Calculated properties

amorphous In2O3, In atom (bonded to 5 O; 3.24 Å from the defect) at interstitial H (charge +1; as a hydroxyl; nearest metals In at 2.7 Å, In at 2.8 Å, In at 3.1 Å, In at 3.2 Å and In at 3.2 Å) / r²SCAN (remark: such values missed their lab check, which had only other elements; a learned potential made the glass; includes a lasting rearrangement of the glass) / ¹¹⁵In NMR quadrupolar coupling parameter C_Q: -164 MHz / electric field gradient asymmetry parameter: 0.81
amorphous InGaZnO4 with a low mass density of 4.75 g cm⁻³, In atom (bonded to 4 O; 3.74 Å from the defect) at an O vacancy holding one H (charge -1; as H on metal; the missing O was bonded to 1 Ga and 3 Zn; nearest metals Ga at 1.7 Å, Zn at 1.8 Å, Zn at 2.1 Å, Ga at 3.7 Å and In at 3.7 Å) / HSE06 on r2SCAN geometries (remark: such values missed their lab check, which had only other elements; a learned potential made the glass; it may ionize in a larger cell; metals trap two of the electrons, and in HSE06 such forms are almost never as stable as charge +1) / ¹¹⁵In NMR quadrupolar coupling parameter C_Q: -193 MHz
amorphous In-Ga oxide (In:Ga = 2:1), In atom (bonded to 5 O at 2.03 to 2.46 Å), defect-free, quenched sample 1 / r²SCAN (remark: such values missed their lab check, which had only other elements; a learned potential made the glass) / ¹¹⁵In NMR quadrupolar coupling parameter C_Q: 202 MHz / electric field gradient asymmetry parameter: 0.74
amorphous In-Ga-Zn-O (In:Ga:Zn = 2:2:1), In atom (bonded to 5 O at 2.08 to 2.28 Å), quenched sample no. 1, free of defects / LAK on r2SCAN geometries (remark: such values missed their lab check, which had only other elements; a learned potential made the glass) / ¹¹⁵In NMR quadrupolar coupling parameter C_Q: -248 MHz
amorphous In-Ga-Zn-O (In:Ga:Zn = 3:1:1), In atom (bonded to 6 O; 3.07 Å from the defect) at interstitial H (charge -1; as a hydroxyl; nearest metals In at 2.5 Å, Zn at 2.7 Å, In at 2.7 Å, In at 2.8 Å and In at 3.1 Å) / r²SCAN (remark: such values missed their lab check, which had only other elements; a learned potential made the glass; it may ionize in a larger cell; metals trap two of the electrons, and in HSE06 such forms are almost never as stable as charge +1; includes a lasting rearrangement of the glass) / ¹¹⁵In NMR quadrupolar coupling parameter C_Q: 90 MHz / electric field gradient asymmetry parameter: 0.12
amorphous In-Ga-Zn-O (In:Ga:Zn = 2:1:1), In atom (bonded to 5 O at 2.08 to 2.17 Å), quenched sample no. 1, free of defects / LAK on r2SCAN geometries (remark: such values missed their lab check, which had only other elements; a learned potential made the glass) / ¹¹⁵In NMR quadrupolar coupling parameter C_Q: 123 MHz
amorphous In-Ga-Zn-O (In:Ga:Zn = 5:1:3), In atom (bonded to 5 O; 4.00 Å from the defect) at an O vacancy holding one H (charge +1; as H on metal; the missing O was bonded to 2 In and 2 Zn; nearest metals Zn at 1.7 Å, In at 2.5 Å, In at 2.7 Å, Zn at 2.8 Å and Ga at 3.1 Å) / LAK on r2SCAN geometries (remark: such values missed their lab check, which had only other elements; a learned potential made the glass; includes a lasting rearrangement of the glass) / ¹¹⁵In NMR quadrupolar coupling parameter C_Q: 118 MHz
amorphous In-Ga-Zn oxide (In:Ga:Zn = 10:1:1), In atom (bonded to 6 O at 2.15 to 2.22 Å), defect-free, quenched sample 1 / LAK on r2SCAN geometries (remark: such values missed their lab check, which had only other elements; a learned potential made the glass) / ¹¹⁵In NMR quadrupolar coupling parameter C_Q: -33 MHz
amorphous In-Ga oxide (In:Ga = 1:1), In atom (bonded to 5 O; 3.50 Å from the defect) at an O vacancy holding one H (charge +1; as H on metal; the missing O was bonded to 1 In and 3 Ga; nearest metals Ga at 1.8 Å, In at 2.0 Å, Ga at 2.5 Å, Ga at 2.7 Å and Ga at 3.0 Å) / r²SCAN (remark: such values missed their lab check, which had only other elements; a learned potential made the glass) / ¹¹⁵In NMR quadrupolar coupling parameter C_Q: -330 MHz / electric field gradient asymmetry parameter: 0.41
amorphous InGaO_x (In/Ga = 3/1), In atom (bonded to 6 O at 2.09 to 2.39 Å), quenched sample no. 1, free of defects / HSE06 on r2SCAN geometries (remark: such values missed their lab check, which had only other elements; a learned potential made the glass) / ¹¹⁵In NMR quadrupolar coupling parameter C_Q: 313 MHz
amorphous In-Zn oxide (In:Zn = 1:3), In atom (bonded to 6 O; 3.64 Å from the defect) at an O vacancy holding one H (charge -1; as H on metal; the missing O was bonded to 3 In and 1 Zn; nearest metals In at 1.7 Å, Zn at 2.0 Å, Zn at 2.2 Å, Zn at 2.7 Å and Zn at 3.0 Å) / HSE06 on r2SCAN geometries (remark: such values missed their lab check, which had only other elements; a learned potential made the glass; it may ionize in a larger cell; metals trap two of the electrons, and in HSE06 such forms are almost never as stable as charge +1) / ¹¹⁵In NMR quadrupolar coupling parameter C_Q: 320 MHz
amorphous In-Zn oxide (In:Zn = 1:1), In atom (bonded to 5 O; 3.75 Å from the defect) at an O vacancy (charge +2; the missing O was bonded to 2 In and 2 Zn; nearest metals Zn at 2.1 Å, In at 2.3 Å, In at 2.5 Å, Zn at 3.0 Å and Zn at 3.1 Å) / HSE06 on r2SCAN geometries (remark: such values missed their lab check, which had only other elements; a learned potential made the glass) / ¹¹⁵In NMR quadrupolar coupling parameter C_Q: -106 MHz
amorphous InGaO_x (In/Ga = 1/2), In atom (neighbours O at 2.12, 2.15, 2.19, 2.20 and 2.35 Å; H at 1.97 Å; nearest metal Ga at 3.02 Å; 1.97 Å from the defect) at an O vacancy holding two H (charge 0; as two H on metals; the missing O was bonded to 1 In and 2 Ga; nearest metals Ga at 1.9 Å, In at 2.4 Å, In at 3.1 Å, Ga at 3.3 Å and Ga at 3.4 Å) / HSE06 on r2SCAN geometries (remark: such values missed their lab check, which had only other elements; a learned potential made the glass; includes a lasting rearrangement of the glass) / ¹¹⁵In NMR quadrupolar coupling parameter C_Q: -139 MHz / electric field gradient asymmetry parameter: 0.33
amorphous In-Ga-Zn-O (In:Ga:Zn = 2:1:2), In atom (bonded to 5 O; 3.82 Å from the defect) at interstitial H (charge -1; as a hydroxyl; nearest metals In at 2.6 Å, In at 2.6 Å, Zn at 2.7 Å, Zn at 2.8 Å and Zn at 3.0 Å) / LAK on r2SCAN geometries (remark: such values missed their lab check, which had only other elements; a learned potential made the glass; it may ionize in a larger cell; metals trap two of the electrons, and in HSE06 such forms are almost never as stable as charge +1; includes a lasting rearrangement of the glass) / ¹¹⁵In NMR quadrupolar coupling parameter C_Q: 229 MHz
amorphous In-Ga-Zn-O (In:Ga:Zn = 1:2:1), In atom (bonded to 6 O; 3.46 Å from the defect) at interstitial H (charge +1; as a hydroxyl; nearest metals Zn at 2.5 Å, Zn at 2.5 Å, Zn at 2.5 Å, Ga at 3.2 Å and Ga at 3.2 Å) / LAK on r2SCAN geometries (remark: such values missed their lab check, which had only other elements; a learned potential made the glass) / ¹¹⁵In NMR quadrupolar coupling parameter C_Q: -205 MHz
amorphous InZnO_x (In/Zn = 1/2), In atom (bonded to 6 O; 3.65 Å from the defect) at interstitial H (charge -1; as H on metal; nearest metals In at 1.9 Å, In at 1.9 Å, In at 3.1 Å, Zn at 3.1 Å and Zn at 3.2 Å) / LAK on r2SCAN geometries (remark: such values missed their lab check, which had only other elements; a learned potential made the glass; usually not the lowest form at this charge; the sign means little, as η is near 1) / ¹¹⁵In NMR quadrupolar coupling parameter C_Q: 104 MHz
amorphous In-Ga-Zn oxide (In:Ga:Zn = 4:1:1), In atom (bonded to 5 O at 2.00 to 2.51 Å), defect-free, quenched sample 3 / HSE06 on r2SCAN geometries (remark: such values missed their lab check, which had only other elements; a learned potential made the glass) / ¹¹⁵In NMR quadrupolar coupling parameter C_Q: -402 MHz
amorphous In-Ga-Zn oxide (In:Ga:Zn = 5:1:6), In atom (with a share of the trapped electrons; neighbours O at 2.04, 2.10 and 2.25 Å; nearest metal Zn at 2.83 Å; 1.65 Å from the defect) at an O vacancy (charge 0; the missing O was bonded to 2 In and 2 Zn; nearest metals In at 1.6 Å, Zn at 1.8 Å, Zn at 2.1 Å, In at 2.3 Å and Ga at 3.7 Å) / LAK on r2SCAN geometries (remark: such values missed their lab check, which had only other elements; a learned potential made the glass) / ¹¹⁵In NMR quadrupolar coupling parameter C_Q: 315 MHz / electric field gradient asymmetry parameter: 0.77
amorphous In-Ga-Zn oxide (In:Ga:Zn = 1:1:2), In atom (bonded to 6 O at 2.13 to 2.28 Å), defect-free, quenched sample 6 / r²SCAN (remark: such values missed their lab check, which had only other elements; a learned potential made the glass) / ¹¹⁵In NMR quadrupolar coupling parameter C_Q: -215 MHz / electric field gradient asymmetry parameter: 0.55
amorphous In-Ga oxide (In:Ga = 1:5), In atom (bonded to 5 O at 2.08 to 2.26 Å), defect-free, quenched sample 1 / LAK on r2SCAN geometries (remark: such values missed their lab check, which had only other elements; a learned potential made the glass) / ¹¹⁵In NMR quadrupolar coupling parameter C_Q: -300 MHz
amorphous In-Ga-Zn oxide (In:Ga:Zn = 4:2:3), In atom (bonded to 6 O; 3.93 Å from the defect) at an O vacancy (charge +2; the missing O was bonded to 2 In, 1 Ga and 1 Zn; nearest metals Zn at 2.0 Å, In at 2.2 Å, Ga at 2.3 Å, In at 2.6 Å and Zn at 3.1 Å) / r²SCAN (remark: such values missed their lab check, which had only other elements; a learned potential made the glass) / ¹¹⁵In NMR quadrupolar coupling parameter C_Q: -180 MHz / electric field gradient asymmetry parameter: 0.31
amorphous In-Zn oxide (In:Zn = 5:1), In atom (bonded to 5 O; 3.39 Å from the defect) at an O vacancy (charge 0; the missing O was bonded to 3 In; nearest metals In at 1.9 Å, In at 2.5 Å, In at 2.5 Å, In at 3.1 Å and In at 3.3 Å) / r²SCAN (remark: such values missed their lab check, which had only other elements; a learned potential made the glass; it may ionize in a larger cell) / ¹¹⁵In NMR quadrupolar coupling parameter C_Q: -207 MHz / electric field gradient asymmetry parameter: 0.64
amorphous In-Ga-Zn oxide (In:Ga:Zn = 1:3:2), In atom (bonded to 4 O at 2.01 to 2.12 Å), defect-free, quenched sample 1 / r²SCAN (remark: such values missed their lab check, which had only other elements; a learned potential made the glass) / ¹¹⁵In NMR quadrupolar coupling parameter C_Q: -278 MHz / electric field gradient asymmetry parameter: 0.44
amorphous In-Ga-Zn oxide (In:Ga:Zn = 3:1:2), In atom (neighbours O at 2.06, 2.08, 2.08, 2.19 and 2.52 Å; nearest metal In at 3.01 Å; 2.3 Å from the defect) at an O vacancy (charge +2; the missing O was bonded to 1 In and 3 Zn; nearest metals Zn at 2.2 Å, In at 2.3 Å, Zn at 2.5 Å, Zn at 2.5 Å and Zn at 3.4 Å) / LAK on r2SCAN geometries (remark: such values missed their lab check, which had only other elements; a learned potential made the glass) / ¹¹⁵In NMR quadrupolar coupling parameter C_Q: 356 MHz / electric field gradient asymmetry parameter: 0.71